{"formula": "AbA-BcB-CaC-AbA-BcB stacked MoSe2 with layer number N = 5", "case": "stacking listed bottom to top, anions in uppercase", "xc": "r2SCAN+rVV10", "remark": "not checked against measurements", "VBM at Γ relative to the vacuum level above [eV]": -5.304, "layer-projected weight of the valence band maximum (VBM) on layer 1 from the bottom [%]": 1, "layer-projected weight of the valence band maximum (VBM) on layer 2 from the bottom [%]": 7, "layer-projected weight of the valence band maximum (VBM) on layer 3 from the bottom [%]": 28, "layer-projected weight of the valence band maximum (VBM) on layer 4 from the bottom [%]": 47, "layer-projected weight of the valence band maximum (VBM) on layer 5 from the bottom [%]": 17}
{"formula": "the reaction TaI3* → TaI2* + I* on Si-terminated TaSi2(10-12)", "xc": "harmonic transition-state theory on r2SCAN+rVV10//rev-vdW-DF2", "remark": "the same calculation in rev-vdW-DF2 missed its lab check on barriers; the surface itself rearranges", "log10 of the rate constant of the forward reaction in s⁻¹ at 200 °C": 9.3, "log10 of the rate constant of the forward reaction in s⁻¹ at 300 °C": 9.9, "log10 of the rate constant of the forward reaction in s⁻¹ at 400 °C": 10.3, "lg(k_rev/s⁻¹) at 300 °C, site-normalised, unit coverages": 9.6}
{"formula": "Si substituting for Ni at the coincidence interface of Si-terminated NiSi2(111) with Si-terminated 3C-SiC(111)", "case": "ground-state site, one antisite per 1.13 nm² of interface, 9:13 surface-cell match, rotation angle 13.9°, SiC under 2.9% and 2.9% in-plane strain", "xc": "r2SCAN meta-GGA", "remark": "an idealized interface, with no sites tried inside the SiC", "nearest-neighbour Si-Si distance of the antisite atom [angstrom]": 2.38, "Bader charge on the Si antisite atom [e]": -0.18, "Hirshfeld-partitioned magnetic moment of the antisite Si [μ_B]": 0.00, "volume of the Voronoi cell centered on the antisite Si atom [Å³]": 14.2}
{"formula": "polar orthorhombic (space group No. 29, Pca2_1) ZrO2 containing Mo on 12.5% of cation sites and compensating cation-site vacancies on 6.25% of cation sites", "case": "unstressed, one Zr26Mo4O64 SQS, uniform polarization inversion, polar → tetragonal → reversed polar", "xc": "r2SCAN+rVV10", "remark": "the tetragonal structure is distorted", "volume per cation at the transition state [Å³]": 34.23, "calculated bandgap (at the transition state) [eV]": 1.5}
{"formula": "reaction 3 MoO2Br2(g) → Mo(s) + 2 MoOBr3(g) + 2 O2(g)", "xc": "r2SCAN+rVV10//rev-vdW-DF2", "remark": "this method missed its lab check, putting depositions too far uphill", "reaction energy (electronic) [eV]": 9.80, "reaction free energy at 200 °C with each gas at 1 bar [eV]": 8.89, "reaction free energy at 300 °C with each gas at 1 bar [eV]": 8.70, "reaction free energy at 400 °C with each gas at 1 bar [eV]": 8.52}
{"formula": "adsorbed layer of CHC on Si-terminated C54-TiSi2(111)", "case": "1.36 nm² of surface per periodic cell", "xc": "rev-vdW-DF2", "electron work function at a surface coverage of 0.7 nm⁻² [eV]": 4.60, "average Bader charge per adsorbate at a coverage of 0.7 nm⁻² [e]": -2.46, "electron work function at a surface coverage of 2.9 nm⁻² [eV]": 4.39, "average Bader charge per adsorbate at a coverage of 2.9 nm⁻² [e]": -2.35}
{"formula": "diamond cubic elemental silicon", "case": "Sc substitutional (Sc_Si), total spin moment of 0 μB in the +1 charge state and 1 μB in the 0 charge state, with a metastable structure in the 0 charge state", "xc": "HSE06 hybrid DFT", "remark": "it has rearranged away from the named sites; such barriers missed their lab check, and real ones can be far lower", "Marcus electron-capture barrier, q = +1 [eV]": 1.40, "ΔE_b for hole capture, q = 0 (classical, from potential energy curves along the configuration coordinate) [eV]": 0.32, "Marcus barrier for hole capture in charge state 0 [eV]": 0.36}
{"formula": "Cl-covered Si(001)-2×1, strained by −3.0% in its plane", "case": "reaction C (second layer) + Si (top layer) → C (top layer) + Si (second layer) (direct exchange between the top two layers; the two bonded atoms swap places directly, with no adatom or vacancy to help), cell cross-section 2.22 nm² parallel to the surface", "xc": "rev-vdW-DF2//r2SCAN+rVV10", "remark": "not checked against measurements", "reaction energy [eV]": 1.41}
{"formula": "isolated Ni atom on substrate-free 1T-SnS2 single layer with a cross-layer S vacancy pair on nearest-neighbour top and bottom sites", "xc": "rev-vdW-DF2 on r2SCAN+rVV10 geometries", "remark": "not checked against measurements", "out-of-plane migration barrier through the layer from the landing site [eV]": 1.49}
{"formula": "reaction Co(iPr-amd)* + O* → Co(CH3CH(CH2)NC(CH3)NCH(CH3)CH3)* + OH* on Co(0001)", "case": "iPr-amd: N,N'-diisopropylacetamidinate", "xc": "harmonic transition-state theory on rev-vdW-DF2", "remark": "this method missed its lab check on barriers", "log10(k_f/s⁻¹) at 200 °C, per site at unit coverages": -2.3, "log10(k_f/s⁻¹) at 300 °C, per site at unit coverages": 0.2, "log10(k_f/s⁻¹) at 400 °C, per site at unit coverages": 2.0, "lg(k_rev/s⁻¹) at 300 °C, site-normalised, unit coverages": 1.9}
{"formula": "cation-codoped polar orthorhombic ZrO2 containing Gd (3.12% of cation sites) and Ta (3.12% of cation sites)", "case": "relaxed lattice parameters and positions (zero stress), one Zr30GdTaO64 SQS, no configurational averaging", "xc": "HSE06 hybrid DFT", "orientationally averaged static dielectric constant, clamped cell": 25.2, "static relative permittivity ε_r along the long axis a at constant strain": 21.2, "constant-strain static dielectric constant, b-axis component": 27.4, "static dielectric constant along the polar c axis at fixed strain": 27.0}
{"formula": "a-InGaZnO (In:Ga:Zn = 1:3:2)", "case": "O atom (neighbours Ga at 1.91 Å (which has 3 O), Ga at 2.00 Å (5 O), Zn at 2.05 Å (4 O), Zn at 2.17 Å (4 O); 3.16 Å from the defect) at an O vacancy (charge +1; the missing O was bonded to 1 In, 1 Ga and 2 Zn; nearest metals Ga at 1.6 Å, Zn at 1.9 Å, Zn at 2.3 Å, In at 2.7 Å and Ga at 3.5 Å)", "xc": "r2SCAN meta-GGA", "remark": "a learned potential made the glass; this form is never the stable one in HSE06", "spin-up minus spin-down s-electron count in the atomic PAW sphere [electrons]": 0.005, "spin-up minus spin-down p occupancy of the atom's PAW sphere [electrons]": 0.050}